Computed values

When Ta$_{3}$PdAg [I4mm, #107] is calculated with r2SCAN, the ρ × λ (worst axis) is 34.6 ×10⁻¹⁶ Ω m².
We ran r2SCAN on CaPt$_{2}$ZnSi$_{2}$ [P$\bar{3}$m1, #164] and found that its computed band gap is 0.00 eV.
When Nb2VSn [Ama2] is calculated with r2SCAN, the heat of formation is -0.17 eV/atom.
When SrPtIn$_{4}$ [Pmma, #51] is calculated with r2SCAN, the real part of the relative permittivity at 633 nm is -11 and the ε$_{2}$ at 633 nm is 30.